Computed values

At the r2SCAN+rVV10 level, the palmierite-type strontium orthovanadate (0001)/layered hexagonal MgMoN₂(0001) interface shows a work per unit area to separate the interface into two free surfaces of 2.21 J/m², a shortest distance across the interface of 2.09 Å and an interface dipole of -2.39 eV.
At the r2SCAN+rVV10 level, the trigonal tellurium(101̄0)/cubic zinc telluride (110) interface shows a work per unit area to separate the interface into two free surfaces of 0.38 J/m², a shortest distance across the interface of 2.92 Å and an interface dipole of -0.51 eV.
According to r2SCAN+rVV10, the cubic V₃Ge(100)/monoclinic titanium trisulfide (001) interface (remark: this method failed a lab check: work of separation) has a work per unit area to separate the interface into two free surfaces of 2.80 J/m².
According to r2SCAN+rVV10, R-3m NaN3(01-12) on Pnma ScAlO3(001) has a work per unit area to separate the interface into two free surfaces of 1.08 J/m², a shortest distance across the interface of 2.22 Å and an interface dipole of -1.83 eV.
According to r2SCAN+rVV10, P63/mmc Hf(0001) on Pa-3 CuS2(100) has a work per unit area to separate the interface into two free surfaces of 5.30 J/m², a shortest distance across the interface of 2.41 Å and a work function difference (Hf minus CuS₂) of -0.72 eV.
At the r2SCAN+rVV10 level, the orthorhombic Sr₂PdO₃(001)/rhombohedral RbHoSe₂(0001) interface shows a work per unit area to separate the interface into two free surfaces of 0.31 J/m², a shortest distance across the interface of 2.87 Å and an interface dipole of 0.95 eV.
At the r2SCAN+rVV10 level, Pm-3m TbHg(100) on Fd-3m ZnAl2O4(100) (remark: this method failed a lab check: work of separation) shows a work per unit area to separate the interface into two free surfaces of 4.01 J/m².
According to r2SCAN+rVV10, F-43m InSb(110) on Cc Cu2SnS3(010) has a work per unit area to separate the interface into two free surfaces of 0.71 J/m², a shortest distance across the interface of 2.51 Å and an interface dipole of -0.91 eV.
According to r2SCAN+rVV10, the orthorhombic titanium digermanide (010)/cubic strontium sulfide (100) interface (remark: this method failed a lab check: work of separation) has a work per unit area to separate the interface into two free surfaces of 0.66 J/m².
At the r2SCAN+rVV10 level, the trigonal tellurium(101̄0)/orthorhombic aluminum tetraoxycarbide (010) interface shows a work per unit area to separate the interface into two free surfaces of 0.58 J/m², a shortest distance across the interface of 2.16 Å and an interface dipole of -1.13 eV.
At the r2SCAN+rVV10 level, the rhombohedral B₁₃C₂(011̄2)/cubic CoGa(110) interface shows a work per unit area to separate the interface into two free surfaces of 3.07 J/m², a shortest distance across the interface of 1.98 Å and a work function difference (B₁₃C₂ minus CoGa) of 0.41 eV.
At the r2SCAN+rVV10 level, Fm-3m HfO2(111) on P42/nmc ZrO2(101) shows a work per unit area to separate the interface into two free surfaces of 3.02 J/m², a shortest distance across the interface of 2.07 Å and an interface dipole of 0.18 eV.
At the r2SCAN+rVV10 level, the monoclinic NdCuS₂(001)/cubic lithium telluride (110) interface shows a work per unit area to separate the interface into two free surfaces of 0.64 J/m², a shortest distance across the interface of 2.40 Å and an interface dipole of 0.68 eV.
According to r2SCAN+rVV10, P-31m Ta2N(0001) on Fm-3m ZrB12(111) has a work per unit area to separate the interface into two free surfaces of 8.69 J/m², a shortest distance across the interface of 2.38 Å and a work function difference (Ta₂N minus ZrB₁₂) of -1.12 eV.
According to r2SCAN+rVV10, the tetragonal NbRu(101)/cubic silicon(110) interface (remark: this method failed a lab check: work of separation) has a work per unit area to separate the interface into two free surfaces of 3.76 J/m².
At the r2SCAN+rVV10 level, Fd-3m MgCu2(110) on R-3m SrCN2(01-12) (remark: this method failed a lab check: work of separation) shows a work per unit area to separate the interface into two free surfaces of 0.98 J/m².